formula  functional  remark  high-frequency dielectric constant ε$_∞$  relative permittivity ε$_r$ (static)
melt-quenched amorphous In$_{0.5}$Sn$_{0.27}$Ga$_{0.14}$Al$_{0.09}$O$_x$  r2SCAN+rVV10  a learned potential made the glass  4.15  16.2
melt-quenched amorphous Si$_{0.56}$Mg$_{0.36}$Al$_{0.08}$O$_x$  r2SCAN+rVV10  a learned potential made the glass  2.45  6.37
melt-quenched amorphous Ta$_{0.64}$La$_{0.36}$O$_x$  r2SCAN+rVV10  a learned potential made the glass  4.07  20.8
amorphous Si85Sr15 oxide  r2SCAN+rVV10  a learned potential made the glass  2.33  5.51
melt-quenched amorphous Hf$_{0.54}$Bi$_{0.28}$Si$_{0.18}$O$_x$  r2SCAN+rVV10  a learned potential made the glass  4.25  20.3
amorphous Ge23As17Se60  r2SCAN+rVV10  a learned potential made the glass  7.16  10.3
melt-quenched amorphous Ta$_{0.73}$Al$_{0.27}$O$_x$  r2SCAN+rVV10  a learned potential made the glass  3.85  14.7
amorphous La53Ti35Y12 oxide  r2SCAN+rVV10  a learned potential made the glass  4.36  24.8